DFT results

Cd₂Ti in P6/mmm | optB86b-vdW | mass density: 7.89 g/cm³ | density of states at the Fermi energy: 1.082 per eV per atom
Hf₃Ge (210) in P4₂/n | r²SCAN | work function Φ: 3.56 eV